First-principles data

r2SCAN+rVV10 gives a (100) slab of Ca3NPo [Pm-3m] a surface energy σ of 0.4 J/m^2.
r²SCAN gives Au5CdPt [Cm] a cell volume per atom of 17 Å^3/atom.